[r²SCAN] La3Co2In7 (#65): E_form = -0.41 eV/atom
[r²SCAN+U] KFeTeO6 (P312): E_form = -1.31 eV/atom
[r²SCAN+U] MnSnRuO6 (#102): E_form = -1.66 eV/atom
[r²SCAN+rVV10] C17H16O4 (P1): E_form = -0.19 eV/atom
[r²SCAN] RaCu2S2 (#139): E_form = -1.05 eV/atom
[r²SCAN] MnScAlS4 (#74): E_form = -1.53 eV/atom
[r²SCAN+U] CsLiCeBr5 (#15): E_form = -2.06 eV/atom
[r²SCAN+U] Cu3Fe4(PO4)6 (#2): E_form = -2.04 eV/atom
[r²SCAN] HfTiInC (P-3m1): E_form = -0.78 eV/atom
[r²SCAN] AgCrGeS3 (#63): E_form = -0.53 eV/atom
[r²SCAN] Gd4MgIr (#216): E_form = -0.41 eV/atom
[r²SCAN] GaTi2S4 (Fd-3m): E_form = -1.34 eV/atom
[r²SCAN+rVV10] C10H18N4O4S3 (#2): E_form = -0.19 eV/atom
[r²SCAN] ZrPt4Zn3 (#51): E_form = -0.78 eV/atom
[r²SCAN+rVV10] MgXe2 (P4/nmm): E_form = 0.19 eV/atom
[r²SCAN] Na3Mn2ThSe6 (#12): E_form = -1.35 eV/atom
[r²SCAN] SrCo4Al8 (#139): E_form = -0.33 eV/atom
[r²SCAN] AgC3O5N5 (#14): E_form = 0.17 eV/atom
[r²SCAN] MnFeSn (#63): E_form = 0.10 eV/atom
[r²SCAN+rVV10] C14H15NO6 (#2): E_form = -0.27 eV/atom
[r²SCAN] BaNiIr2 (#160): E_form = -0.21 eV/atom
[r²SCAN] ScHfAs2 (#141): E_form = -1.37 eV/atom
[r²SCAN+rVV10] UI3Cl (#12): E_form = -1.33 eV/atom
[r²SCAN+rVV10] K2LiRhBr6 (P-3m1): E_form = -1.36 eV/atom